Computed values

Crystal; Symmetry; Method; Average In-site bond length (11 nearest neighbors) [Å]
Ni3Ag3In2; Pm; GGA-PBEsol; 2.760